Calculated properties

Crystal; Case; Method; Remark; Isotropic part of the ¹¹⁵In hyperfine tensor [MHz]; Smallest-magnitude eigenvalue of the In-115 hyperfine matrix [MHz]; Intermediate-magnitude principal value of the ¹¹⁵In hyperfine tensor [MHz]; Principal hyperfine parameter Aii of ¹¹⁵In (largest in magnitude) [MHz]
reduced-density amorphous InGaZnO4 (ρ = 5.53 g cm⁻³); "In atom (neighbours O at 2.09, 2.17, 2.20 and 2.21 Å; nearest metal Zn at 2.85 Å; 1.83 Å from the defect) with the most spin in its sphere at an O vacancy holding one H (charge 0; as H on metal; the missing O was bonded to 3 In and 1 Zn; nearest metals In at 1.8 Å, Zn at 2.2 Å, In at 2.5 Å, In at 2.7 Å and In at 2.8 Å)"; HSE06 on r2SCAN geometries; "not checked against measurements; a learned potential made the glass; it may ionize in a larger cell; this method's Ga and In couplings were 30 to 70% too small in two measured radicals; the isotropic part lacks core polarization; this form is never the stable one in HSE06"; 2750; 2662; 2664; 2924